Within r2SCAN, an In atom (bonded to 6 O; 3.83 Å from the defect) (the lower in shift of 2 such) at an O vacancy holding one H (charge +1; as H on metal; the missing O was bonded to 2 In and 1 Zn; nearest metals In at 2.0 Å, In at 2.1 Å, Zn at 2.2 Å, Zn at 3.1 Å and Ga at 3.2 Å) in low-density non-crystalline InGaZnO<sub>4</sub> (mass density 5.24 g/cm³) (remark: not checked against measurements; a learned potential made the glass; without the cell's charged background, about 0.2 eV higher per unit of positive charge; with the core hole its sign may differ) is found to have an In 1s XPS binding energy shift (initial-state approximation) referenced to the mean of all In sites in the defect-free film of -0.06 eV and an initial-state In 1s core-level binding energy shift relative to the same atom in the defect-free structure of 0.01 eV.